Computed values

r2SCAN+U gives MgO4Ti2 (space group I4_1/a, tetragonal) a G-modulus of 66 GPa and an E of 174 GPa.

DFT (r2SCAN) gives InSc2Sn3 (space group I4_1/amd, tetragonal) a G-modulus of 42 GPa and an E of 105 GPa.